First-principles data

Formula & Space group & Case & Functional & Change in net magnetic moment per vacancy [μB] \\
\hline
Mg$_{5}$Ag$_{3}$ & Im-3m & neutral Mg vacancy & r²SCAN & 0.00 \\